Calculated properties

## VAu2 [Cmcm], -3% uniaxial strain along [100]
PBEsol results
magnetic moment: 0.00 Bohr magnetons per atom

## CsCoS2 [Immm]
WC results
magnetic moment: 0.27 Bohr magnetons per atom

## K₃OsS₄ [I4/mmm, No. 139], keeping the Rb₃OsS₄ lattice
PBEsol results
magnetic moment: 0.11 Bohr magnetons per atom

## Ta2Fe3Al [P4/mmm]
LDA results
magnetic moment: 0.15 Bohr magnetons per atom

## triclinic CuO₄W
optPBE-vdW results
magnetic moment: 0.17 Bohr magnetons per atom

## ErIr₄Mg [F-43m, No. 216]
HSE12s results
magnetic moment: 0.40 Bohr magnetons per atom

## InNp₂Rh₂ [P4/mbm, No. 127]
PBEsol+SOC results
magnetic moment: 1.11 Bohr magnetons per atom

## FeMnPtTi [Pmmm, No. 47], -2.4% strain applied along the [001] axis
AM05 results
magnetic moment: 1.09 Bohr magnetons per atom

## AuCo₄NiSn₂ [Amm2, No. 38]
EV93 results
magnetic moment: 0.53 Bohr magnetons per atom

## CoIrLu₂ [P4/mmm, No. 123]
PBEsol results
magnetic moment: 0.09 Bohr magnetons per atom

## Al₄MnRu₅ [P4/mmm, No. 123]
PBEsol results
magnetic moment: 0.21 Bohr magnetons per atom

## ferrotapiolite (FeO₆Ta₂)
PBE0 results
magnetic moment: 0.44 Bohr magnetons per atom

## Co2NiSn [P4/mmm], on the lattice of Co2NiGa
HSE06 results
magnetic moment: 0.85 Bohr magnetons per atom

## Ba₂O₄V [I4/mmm, No. 139]
optB86b-vdW results
magnetic moment: 0.11 Bohr magnetons per atom

## Li₂MoNaO₄ [I-42m, No. 121], keeping the NaLi₂CrO₄ lattice
r2SCAN results
magnetic moment: 0.12 Bohr magnetons per atom

## Mg3HfTi2Ag6 [Cmmm], +2% uniaxial strain along [100]
PBEsol results
magnetic moment: 0.20 Bohr magnetons per atom

## CaFeRaS₆Sr [F-43m, No. 216], opposite spins on successive (001) layers
r2SCAN results
magnetic moment: 0.00 Bohr magnetons per atom

## Co₁₀CuNi [Cm, No. 8]
LDA results
magnetic moment: 1.32 Bohr magnetons per atom

## Fe₅Mn₂Pd [Imm2, No. 44]
HSE06 results
remark: not the ground state; doubtful: the cells may be in different spin or electronic states, so their differences needn't come from the stated change
magnetic moment: 1.89 Bohr magnetons per atom

## Cu₃MnNiPd₄ [Fmm2, No. 42], at p = 4 GPa
PBEsol results
magnetic moment: 0.51 Bohr magnetons per atom

## CoPt2Pd5 [I4/mmm], spins alternating (110) planes
PBEsol results
magnetic moment: 0.00 Bohr magnetons per atom

## Fe₄Ge₄Hf₂Nb [Immm, No. 71], FM
PBEsol results
magnetic moment: 0.42 Bohr magnetons per atom

## La₂NiO₆V [R-3, No. 148]
PBEsol results
magnetic moment: 0.10 Bohr magnetons per atom

## Na3PuO4 [Fmmm], +3.6% biaxial strain in the (001) plane, other dimensions held
SOGGA results
magnetic moment: 0.38 Bohr magnetons per atom

## β-As₂Cu₂O₇
HSEsol results
magnetic moment: 0.18 Bohr magnetons per atom

## Cr2TaZrC4 [P2/m]
PBEsol+SOC results
remark: not the ground state
magnetic moment: 0.44 Bohr magnetons per atom

## NiGeF4 [Pmn21]
LDA results
magnetic moment: 0.33 Bohr magnetons per atom

## MnGa2Se4 [I-4], +1% uniaxial strain along [001], other dimensions held
PBEsol results
magnetic moment: 0.71 Bohr magnetons per atom

## Al₆Co₅Pd [Cmmm, No. 65], +1.5% strain applied along the [010] axis
PBEsol results
magnetic moment: 0.10 Bohr magnetons per atom

## Mn2NiZnC [P4/mmm], spins up-up-down
LDA results
magnetic moment: 0.25 Bohr magnetons per atom

## AgINi₂O₆ [R3, No. 146], (0001)-plane biaxial strain: +1%
r2SCAN results
remark: not the ground state
magnetic moment: 0.40 Bohr magnetons per atom

## CoMn₄Nb [F-43m, No. 216]
PBEsol results
magnetic moment: 0.04 Bohr magnetons per atom